DFT results

TiO₂ (001) [Pnma], 9.0 Å film by DFT-PBEsol -> surface energy 0.8 J/m2 [expt.: TiO2 (rutile, P42/mnm): mean surface energy = 2.2 J/m² (calorimetry)]